Simulation summary

r2SCAN ΔSCF on r2SCAN+rVV10 geometries run on TiN(111) with a complete O monolayer at the would-be N positions and 1/3 ML of H bound to O, N atom (in H5N2, which has no bond to the surface; bonded to 2 H and N; donating an H bond to O) of reacted N2H4 (turned into H5N2 (with H from the slab, with no bond to the surface)), 1.08 nm⁻² coverage (remark: not checked against measurements; an idealized termination; other products may be lower) finished: initial-state part of the N 1s shift (relative to N bonded to 2 H and N in gaseous N2H4, after adding the adsorbate-free surface's work function) = 1.42 eV
r2SCAN ΔSCF on r2SCAN+rVV10 geometries run on half-monolayer (2×1) phase of O in triply coordinated sites on Mo(110), N atom (in C9H17HfN2; bonded to 2 C and Hf) of reacted HfCp(NMe2)3 (split into C9H17HfN2 (on Mo and O) and C2H6N (on Mo)), 0.89 nm⁻² coverage (remark: not checked against measurements; other products may be lower) finished: initial-state part of the N 1s shift (relative to N bonded to 2 C and Hf in gaseous HfCp(NMe2)3, after adding the adsorbate-free surface's work function) = 1.62 eV
r2SCAN ΔSCF on r2SCAN+rVV10 geometries run on clean α-Al₂O₃(0001) slab, N atom (bonded to 2 C, and to Al of the surface) of intact adsorbed pyridine, 0.73 nm⁻² coverage (remark: not checked against measurements) finished: initial-state part of the N 1s shift (relative to N bonded to 2 C in gaseous pyridine) = 2.36 eV
PBEsol ΔSCF on HSE06 geometries run on SiO₂/Si₃N₄ (model 2), N atom (bonded to 3 Si at 1.71 to 1.78 Å; 1.8 Å from the defect's centre; 0.6 Å into the amorphous Si3N4 from the interface) at a Si dangling bond (backed by three N) (charge 0; spin moment 1 μB; 2.3 Å into the amorphous Si3N4 from the interface) in a stack (remark: atoms' shifts narrowly missed their lab check; one small model of the interface) finished: initial-state part of the N 1s shift (relative to the same atom without the defect) = 0.03 eV, final-state (screening) part of the N 1s shift (relative to the same atom without the defect) = -0.11 eV
r2SCAN ΔSCF on r2SCAN+rVV10 geometries run on clean (110)-oriented NiAl surface, N atom (bonded to 3 C and Al) of intact adsorbed AlH3(NMe3), 1.08 nm⁻² coverage (remark: not checked against measurements) finished: initial-state part of the N 1s shift (relative to N bonded to 3 C and Al in gaseous AlH3(NMe3), after adding the adsorbate-free surface's work function) = 1.49 eV
r2SCAN ΔSCF on r2SCAN+rVV10 geometries run on Ru(0001), with a quarter layer of O in hcp hollows (2×2), N atom (bonded to 2 C and Hf; one of 2 alike) of intact adsorbed HfCp(NMe2)3, coverage 0.99 per nm² (remark: not checked against measurements) finished: initial-state part of the N 1s shift (relative to N bonded to 2 C and Hf in gaseous HfCp(NMe2)3, after adding the adsorbate-free surface's work function) = 1.71 eV